Calculated properties

When Ba5Bi2O2 (C2/m) is calculated with HSE06, the computed VBM–CBM gap is 1.4 eV.

We ran HSE06 on the (010) surface plane of RbGaP (No. 12) (7.9 Å slab) and found that its computed VBM–CBM gap is 1.2 eV.

We ran HISS on the (110) surface plane of Pd4Te (No. 114) (7.6 Å slab) and found that its computed VBM–CBM gap is 0.0 eV.

We ran mBEEF on YRhTe (No. 216) and found that its computed VBM–CBM gap is 0.4 eV.